DFT results

amorphous Si23Ga8Te69 by r2SCAN+rVV10 (remark: a learned potential made the glass) -> material density 4.712 g/cm3, E 19.119 GPa, average atomic coordination 2.730, mean bond length 2.591 Å, formation energy E_f -0.034 eV/atom
Si0.69Ti0.13B0.11Al0.07O1.91 glass by r2SCAN+rVV10 (remark: a learned potential made the glass) -> material density 2.414 g/cm3, E 61.888 GPa, cation coordination number (mean) 3.971, mean bond length 1.640 Å, formation energy E_f -2.963 eV/atom